DFT results

| Crystal | Space group | System | Functional | Computed energy gap [eV] |
|---|---|---|---|---|
| ScPt<sub>2</sub>Ag | I4/mmm, No. 139 | in the unit cell of ScPt<sub>2</sub>Zn | GGA-PBEsol | 0.00 |
| Cs3SO4H | P-43m | on the lattice of Cs3SO4F | GGA-PBEsol | 2.56 |